DFT results

(100) PtTe$_5$ surface (space group P2/m, #10), film thickness 10.2 Å
functional: GGA-PBEsol
surface energy: 0.30 J/m²

(10$\bar{1}$0) LaAu$_2$In surface (space group P6$_3$/mmc, #194), film thickness 12.5 Å
functional: HSE
remark: doubtful: it includes the strain energy of another functional's geometry
surface energy: 1.08 J/m²

GeTe$_2$ (germanium ditelluride) (space group I$\bar{4}$2d, #122), (110) surface, film thickness 12.3 Å
functional: r²SCAN
remark: doubtful: it includes the strain energy of another functional's geometry
surface energy: 0.45 J/m²

(110) Ag$_7$Al$_3$ surface (space group Pmm2, #25), film thickness 9.4 Å
functional: PET-MAD-S 1.6 (machine-learned potential)
surface energy: 0.82 J/m²

(100) In$_2$GaAlTe$_4$ surface (space group C2, #5), film thickness 17.6 Å
functional: r2SCAN+rVV10+SOC
remark: doubtful: it includes the strain energy of another functional's geometry
surface energy: 0.36 J/m²

Ba3SnN (space group P63/mmc), (11-20) surface, 11.3 Å film
functional: r²SCAN
surface energy: 0.51 J/m²

Co3Pt2Ni4 (space group C2/m), (110) surface, 9.7 Å film
functional: EAM (force field)
surface energy: 2.61 J/m²

(100) BaMgAg surface (space group P4/nmm, #129), film thickness 7.0 Å
functional: r²SCAN
surface energy: 0.55 J/m²

(110) CdSnBi$_2$ surface (space group I$\bar{4}$2d, #122), film thickness 9.5 Å
functional: HSE
remark: doubtful: it includes the strain energy of another functional's geometry
surface energy: 0.32 J/m²

SrScCuTe3 (space group P21/m), (010) surface, 8.4 Å film
functional: MS1
remark: doubtful: it includes the strain energy of another functional's geometry
surface energy: 0.49 J/m²

(110) Co$_4$AgAl$_5$ surface (space group P4/mmm, #123), film thickness 4.0 Å
functional: PET-OMat-S (machine-learned potential)
surface energy: 1.82 J/m²

(11$\bar{2}$0) Sc$_4$InGeC$_2$ surface (space group P$\bar{6}$m2, #187), film thickness 8.2 Å
functional: GGA-PBEsol
surface energy: 1.55 J/m²